First-principles data

We ran r²SCAN molecular dynamics on the recoil ejection of Br from the surface of initially bare Si(100), with buckled dimers (p(2×2)), then modified (added Br: 6.8 per nm²) (kick along the outward normal to the Br atom, which has 1 Br-Si bond to the surface and is outermost, 1.18 nm² cell at 0 K) (remark: this method missed its lab check on differences between elements' cohesive energies; from the kinematics of one elastic head-on hit from behind, so not a sputtering threshold) and found that its minimum incident He ion energy to reach the recoil threshold is 26.2 eV, its minimum incident Ne ion energy to reach the recoil threshold is 7.40 eV, its minimum incident Ar ion energy to reach the recoil threshold is 5.36 eV, its minimum incident Kr ion energy to reach the recoil threshold is 4.77 eV, its minimum incident Xe ion energy to reach the recoil threshold is 5.07 eV and its electron beam energy at the knock-on threshold is 151 keV.